[HSE06] SrCaAg4Ge2S8 (space group P222): heat of formation = -0.81 eV atom⁻¹
[HSE06] CoSeS (space group Pmn2₁), spins ferromagnetic (remark: doubtful: it includes the strain energy of another functional's geometry): heat of formation = -0.35 eV atom⁻¹
[r2SCAN] WFeIr2 (space group P4/mmm): heat of formation = -0.08 eV atom⁻¹
[SevenNet-0 (machine-learned potential)] Sn₅C₄Si (space group Cm): heat of formation = 0.68 eV atom⁻¹
[r2SCAN] ScTi₂As (space group Cmcm): heat of formation = -0.76 eV atom⁻¹
[r²SCAN+D3(BJ)] Nb₄Se₃S₅ (space group Cm), Cm order with 50% unlike pairs: heat of formation = -1.14 eV atom⁻¹
[rev-vdW-DF2] WHfS₄ (space group Cmm2): heat of formation = -1.13 eV atom⁻¹
[r2SCAN] In₂Bi₂Se₅ (space group P3̄m1) (remark: doubtful: it includes the strain energy of another functional's geometry): heat of formation = -0.48 eV atom⁻¹
[r2SCAN] V₅W₃Pd₄ (space group Imm2): heat of formation = -0.13 eV atom⁻¹
[r2SCAN] Cs₂AgRhCl₆ (space group Fm3̄m): heat of formation = -1.43 eV atom⁻¹
[LDA] RuNi₃GeSi₃ (space group R3) (remark: doubtful: it includes the strain energy of another functional's geometry): heat of formation = -0.52 eV atom⁻¹
[RPA@r²SCAN] HfPd₅ (space group Cmmm): heat of formation = -0.66 eV atom⁻¹
[r2SCAN] MoInO₄ (space group P3̄m1): heat of formation = -1.94 eV atom⁻¹
[N12] Hg₄Zn₃Te₇ (space group R3m), R3m order with 29% unlike pairs (remark: doubtful: it includes the strain energy of another functional's geometry): heat of formation = -0.24 eV atom⁻¹
[r2SCAN] CaPd₄In₂Sn (space group R3̄m): heat of formation = -0.61 eV atom⁻¹
[r²SCAN+rVV10] V3Mn2Al (space group P4/mmm): heat of formation = -0.15 eV atom⁻¹
[vdW-DF-C09] Cd₂SnGeP₂As₂ (space group C2): heat of formation = -0.04 eV atom⁻¹
[LDA] HfTiW2Si4 (space group Pmmm) (remark: doubtful: it includes the strain energy of another functional's geometry): heat of formation = -0.24 eV atom⁻¹
[r2SCAN] Nb3VO8 (space group Pmmm): heat of formation = -2.81 eV atom⁻¹
[r²SCAN+D3(BJ)] WTa₅Al₂ (space group P4̄m2) (remark: doubtful: it includes the strain energy of another functional's geometry): heat of formation = -0.13 eV atom⁻¹
[PET-OMat-S (machine-learned potential)] NbReTe4 (space group Pmmn) (remark: doubtful: it includes the strain energy of another functional's geometry): heat of formation = -0.23 eV atom⁻¹
[RPA@r²SCAN] ScSn2N3 (space group P-3m1): heat of formation = -0.18 eV atom⁻¹
[r²SCAN+rVV10] SnIrSSe₃ (space group Pm): heat of formation = -0.43 eV atom⁻¹
[r2SCAN] BiCsSe₂ (space group R3̄m): heat of formation = -0.90 eV atom⁻¹